Computed values

Formula & System & Functional & Remark & Result \\
\hline
reaction CH3NCH* → CH3N* + CH* on Si/Ti-terminated C54-TiSi2(131) (axes a < b < c) & - & rev-vdW-DF2 & this method missed its lab check; the surface itself rearranges & barrier height from the adsorbed reactant to the transition state 1.20 eV \\
formation of cyclo[C(CHCH)CHCHCHCHCH]* and H* from cyclo[C(CHCH$_{2}$)CHCHCHCHCH]* on the Mo(321) facet & - & rev-vdW-DF2 & this method missed its lab check & barrier height from the adsorbed reactant to the transition state 0.84 eV; apparent activation barrier, referenced to the gas-phase reactant -3.08 eV \\
reaction HMe-amd* → Me-amd* + H* on Ru/Si-terminated CsCl-type RuSi(110) & HMe-amd: N,N'-dimethylacetamidine, Me-amd: N,N'-dimethylacetamidinate & r²SCAN+rVV10//rev-vdW-DF2 & the same calculation in rev-vdW-DF2 missed its lab check & barrier height from the adsorbed reactant to the transition state 0.73 eV; apparent activation barrier, referenced to the gas-phase reactant -0.74 eV \\
the reaction SiF4* → SiF3* + F* on Si-terminated TaSi2(10-12) & - & RPBE//rev-vdW-DF2 & - & barrier height from the adsorbed reactant to the transition state 0.98 eV; apparent activation barrier, referenced to the gas-phase reactant 1.06 eV \\
surface reaction COH_ads → OH_ads + C$_{ads}$ at the Si/Ti-terminated (0001) surface of Ti$_{5}$Si$_{3}$ & - & optB88-vdW//rev-vdW-DF2 & the same calculation in rev-vdW-DF2 missed its lab check; the program warned about an electronic state; its magnetic state may differ from rev-vdW-DF2's & barrier height from the adsorbed reactant to the transition state 0.44 eV \\
Al(CH$_{3}$)ClI* → AlClI* + CH$_{3}$* on the Al-terminated γ-TiAl (110) surface & - & RPBE//rev-vdW-DF2 & - & barrier height from the adsorbed reactant to the transition state 0.35 eV; apparent activation barrier, referenced to the gas-phase reactant -0.64 eV \\
the reaction SiH3SiHSiH3* → SiH3SiH* + SiH3* on Si-terminated PtSi(011) (axes b < a < c) & - & RPBE//rev-vdW-DF2 & an earlier saddle may be higher & barrier height from the adsorbed reactant to the transition state 0.98 eV \\
reaction SiH2OCH3* → SiHOCH3* + H* on Si-terminated ZrSi2(021) (axes c < a < b) & - & rev-vdW-DF2 & this method missed its lab check & barrier height from the adsorbed reactant to the transition state 0.51 eV \\
NH$_{2}$(ads) → NH(ads) + H(ads) on NiSi(111) with mixed Ni/Si termination & - & optB88-vdW//rev-vdW-DF2 & the same calculation in rev-vdW-DF2 missed its lab check & barrier height from the adsorbed reactant to the transition state 0.92 eV \\
reaction CH* → C* + H* on Mo/Si-terminated tetragonal MoSi2(110) & - & RPBE//rev-vdW-DF2 & - & barrier height from the adsorbed reactant to the transition state 1.73 eV \\
the reaction Ti(CH3NCH2)* → Ti* + CH3NCH2* on Si-terminated TiSi(210) (axes b < c < a) & - & RPBE//rev-vdW-DF2 & - & barrier height from the adsorbed reactant to the transition state 1.32 eV \\
splitting of adsorbed CH$_{4}$ into adsorbed CH$_{3}$ and one hydrogen adatom on the silicon-terminated (210) face of HfSi (axis lengths b < c < a) & - & RPBE//rev-vdW-DF2 & - & barrier height from the adsorbed reactant to the transition state 1.19 eV; apparent activation barrier, referenced to the gas-phase reactant 1.26 eV \\
dissociation of adsorbed CO into adsorbed C and O atoms on Rh(111) with 9.9 preadsorbed CO per nm² & cell cross-section 1.01 nm^2 & optB88-vdW//rev-vdW-DF2 & the same calculation in rev-vdW-DF2 missed its lab check on clean surfaces' barriers & barrier height from the adsorbed reactant to the transition state 3.55 eV; reverse activation energy relative to the separately adsorbed products 1.85 eV; apparent activation barrier, referenced to the gas-phase reactant 2.06 eV; transition-state energy relative to that on the clean surface, both referenced to the gas phase 1.22 eV \\
the reaction CH3CH2C(O)CHCHCHCH* → CH3CHC(O)CHCHCHCH* + H* on Ir(111) & - & optB88-vdW//rev-vdW-DF2 & the same calculation in rev-vdW-DF2 missed its lab check & barrier height from the adsorbed reactant to the transition state 0.61 eV \\
elementary step C$_{2}$H$_{4}$* → 2CH$_{2}$* on the Cu(111) surface & - & r²SCAN+rVV10//rev-vdW-DF2 & the same calculation in rev-vdW-DF2 missed its lab check; the saddle has no imaginary mode on a rigid slab & barrier height from the adsorbed reactant to the transition state 1.65 eV; apparent activation barrier, referenced to the gas-phase reactant 0.99 eV \\
reaction Co(iPr-dad)* → Co(CH3CH(CH3)NCHCNCH(CH3)CH3)* + H* on Si-terminated CoSi2(111) & iPr-dad: 1,4-diisopropyl-1,4-diazabutadiene & rev-vdW-DF2 & this method missed its lab check; the barrier may be too low, as DFT didn't follow the whole path & barrier height from the adsorbed reactant to the transition state 1.00 eV \\
CH$_{3}$CH(CH$_{3}$)NCHCHNC(CH$_{2}$)CH$_{3}$(ads) → CH$_{3}$CH(CH$_{3}$)NCHCHNC(CH)CH$_{3}$(ads) + H(ads) on CoAl(110) with mixed Al/Co termination & - & optB88-vdW//rev-vdW-DF2 & the same calculation in rev-vdW-DF2 missed its lab check; the program warned about an electronic state & barrier height from the adsorbed reactant to the transition state 0.28 eV; apparent activation barrier, referenced to the gas-phase reactant -3.49 eV \\
bond scission in SiI$_{3}$N(C(CH$_{3}$)(NCH(CH$_{3}$)$_{2}$))(CH(CH$_{3}$)$_{2}$)* giving iPr-amd* + SiI$_{3}$* on CoSi(100) with mixed Co/Si termination & iPr-amd: N,N'-diisopropylacetamidinate & optB88-vdW//rev-vdW-DF2 & the same calculation in rev-vdW-DF2 missed its lab check; an adsorbate has partly split; a lower, chelated state may have been missed; only an estimate, as no saddle converged & barrier height from the adsorbed reactant to the transition state 1.90 eV \\
H-transfer step from adsorbed SiH$_{3}$ to the Ru(0001) surface, SiH$_{3}$* → SiH$_{2}$* + H* & - & RPBE//rev-vdW-DF2 & - & barrier height from the adsorbed reactant to the transition state 0.02 eV \\
reaction AlH3(N(CH3)3)* → AlH3* + N(CH3)3* on Al/Ni-terminated NiAl(110) precovered with 4.3 CO per nm² & cell cross-section 0.94 nm^2 & rev-vdW-DF2 & this method missed its lab check on clean surfaces' barriers & barrier height from the adsorbed reactant to the transition state 0.91 eV; apparent activation barrier, referenced to the gas-phase reactant -1.16 eV \\
Ta(NH)Cl$_{4}$*-to-Ta(HCl)NCl$_{3}$* step on an ε-TaN(10$\bar{1}$1) slab terminated by N atoms & - & r²SCAN+rVV10//rev-vdW-DF2 & the same calculation in rev-vdW-DF2 missed its lab check; a bond is so stretched that an adsorbate may be little more than its pieces; the barrier may be too low, as DFT didn't follow the whole path; the barrier may be far too high, as the path may not begin at the reactant's lowest pose & barrier height from the adsorbed reactant to the transition state 2.76 eV \\
Al(C$_{2}$H$_{5}$)Br(ads) → Al(C$_{2}$H$_{5}$)(ads) + Br(ads) on Al$_{3}$Sc(111) with mixed Al/Sc termination & - & RPBE//rev-vdW-DF2 & - & barrier height from the adsorbed reactant to the transition state 0.09 eV \\
the reaction SiCl3CH2CHCH2* → CH2CHCH2* + SiCl3* on Ni-terminated δ-Ni2Si(100) (axes b < a < c) & - & rev-vdW-DF2 & this method missed its lab check & barrier height from the adsorbed reactant to the transition state 1.42 eV; apparent activation barrier, referenced to the gas-phase reactant -0.33 eV \\
reaction Mo((CH3)3CN)(NH3)* → Mo((CH3)3CNH)(NH2)* on Mo/N-terminated β-Mo2N(001) & - & rev-vdW-DF2 & this method missed its lab check & barrier height from the adsorbed reactant to the transition state 1.28 eV \\